formula & symmetry & system & functional & remark & result \\
\hline
Nb3S4 & P-3m1 & - & r2SCAN+D3(BJ) & - & V/N 17 Å³ per atom \\
CoCu$_{3}$Al$_{5}$ intermetallic & I$\bar{4}$m2, #119 & (100)-oriented surface, thickness t = 6.0 Å & DFT (r2SCAN) & doubtful & vacuum work function 4.3 eV \\
Nb2Mo2WAl & Cm & - & HSE12s & - & calculated electronic band gap 0.0 eV \\
BaLa5Sb6 & C2/m & (010) surface, 6.9 Å film & hybrid DFT (HSE06) & - & vacuum work function 3.9 eV \\
yttrium boride (YB) & Cmcm, #63 & (100)-oriented surface, thickness t = 7.0 Å & DFT (r2SCAN) & - & average DOS within approximately ±0.2 eV of the Fermi level 0.630 states/eV per atom \\
HfPdSb & Pnma & (010) surface, 10.9 Å film & MS-PBEl & - & vacuum work function 4.1 eV \\
ordered In$_{0.2}$Ga$_{0.8}$As$_{0.8}$Sb$_{0.2}$ & Cm, #8 & neutral As vacancy defect ($\mathrm{Vac_{As}}$) (site 4 of 4), 30-atom supercell, elemental reference states & PET-OMat-S (machine-learned potential) & - & E$_{f}$ 2.8 eV \\
Ag$_{2}$Ba$_{2}$S$_{2}$Se & C2/m, #12 & (001)-oriented surface, thickness t = 17.8 Å & r2SCAN+SOC & doubtful: it includes the strain energy of another functional's geometry & surface energy γ 0.3 J m-2 \\
L12 Cu$_{3}$Pd & - & Zr dopant on a Pd site ($\mathrm{Zr_{Pd}}$), site fraction 1/8 & SevenNet-0 (machine-learned potential) & - & substitution energy E$_{sub}$ 0.5 eV \\
ordered W$_{0.5}$Mo$_{1.5}$N & P$\bar{4}$m2, #115 & neutral N self-interstitial ($\mathrm{N_{i}}$), periodic cell with 24 atoms & SCAN+rVV10 & - & average DOS within approximately ±0.4 eV of the Fermi level 0.500 states/eV per atom \\
radium lanthanum osmium oxide (Ra$_{2}$LaOsO$_{6}$) & Fm$\bar{3}$m, #225 & neutral Ra vacancy defect ($\mathrm{Vac_{Ra}}$), periodic cell with 30 atoms & HISS & not the ground state; doubtful & calculated largest spacing between adjacent energy levels near the Fermi level 0.675 eV \\
RhPd$_{5}$ intermetallic & P4/mmm, #123 & (110)-oriented surface, thickness t = 7.7 Å & r2SCAN+D3(BJ)-ATM & - & surface energy γ 2.1 J m-2 \\
titanium nickel gallium nitride (Ti$_{4}$NiGaN$_{2}$) & P$\bar{6}$m2, #187 & Ge dopant on a Ga site ($\mathrm{Ge_{Ga}}$), site fraction 1/4 & hybrid DFT (HSE06) & - & average DOS within approximately ±0.4 eV of the Fermi level 0.390 states/eV per atom \\
Sr$_{3}$MgIn$_{2}$ intermetallic & P4/mmm, #123 & - & DFT-PBEsol & without LO-TO splitting & highest phonon wavenumber at q = 0 (without LO–TO splitting) 162 1/cm \\
Zr2ZnAl & - & (100) film, about 11 Å thick ({110} on the underlying tetragonal axes), with In for the outermost Al & vdW-DF2 & - & vacuum work function 4.1 eV \\
BiIn$_{2}$SbTe$_{6}$ & Cm, #8 & neutral Cu interstitial defect ($\mathrm{Cu_{i}}$), 30-atom supercell, elemental reference states & r2SCAN+D3(BJ) & - & E$_{f}$ 0.6 eV \\